Ti2MoFe [P4/mmm], (110) surface, 6.4 Å film
functional: DFT-r2SCAN
remark: doubtful
magnetization M: 0.30 μ_B/atom